Calculated properties

β-MoSi₂ (space group P6₂22) (-2.4% (101̄0) biaxial strain) was studied in PET-OMat-S+D3(BJ) (machine-learned potential), where its lowest optical phonon at the zone centre (negative if imaginary) equals 189.3 cm⁻¹.
Zn₂Sn₂As₃Sb (space group C2) was studied in BEEF-vdW, where its volume equals 28.5 Å³ per atom.
Within rVV10, Hf₂TiSe₃Te₃ (space group P3m1) (ε_[112̄0] = +1.5%, uniaxial) is found to have a calculated band gap of 0.00 eV.
Within WC, Al₅P₂As₃ (space group I4̄m2) (remark: doubtful) is found to have an electron effective mass of 0.32 electron masses.
Mo2Ge (space group I4/mmm) was studied in HISS, where its density of states within about 0.2 eV of the Fermi level equals 0.455 states/eV per atom and its mean Fermi velocity equals 6.090 10⁵ m/s.
Within HSE06, Mg₂Sc₂Cu (space group I4/mmm) (ε_[100] = -0.5%, uniaxial) is found to have a calculated band gap of 0.00 eV.
Sc₃SnO (space group Pm3̄m) was studied in SCAN, where its volume equals 17.5 Å³ per atom.
NaCa₂PO (space group P4/mmm) was studied in LDA, where its bulk modulus equals 72 GPa.
ScAgSe2 (space group P3m1) was studied in r²SCAN, where its density equals 5.407 g/cm³, its mean distance to the nearest neighbour equals 2.629 Å, its lattice constant a equals 3.955 Å, its lattice constant c equals 7.045 Å and its mean distance from the Se site to its first shell of neighbours equals 2.714 Å. Measurements on ScAgSe2 (orthorhombic, AgErSe2 type, P212121) find a density of 5.33 g/cm³ (X-ray density).
HgSb₂S₄ (space group C2/m) was studied in rVV10, where its calculated band gap equals 1.00 eV.
Within PET-OMat-S (machine-learned potential), CaCuP (space group P6₃/mmc) (remark: without LO-TO splitting) is found to have a highest zone-center phonon of 286 cm⁻¹.
TaPt (space group P4/mmm) was studied in r²SCAN, where its volume equals 16.1 Å³ per atom.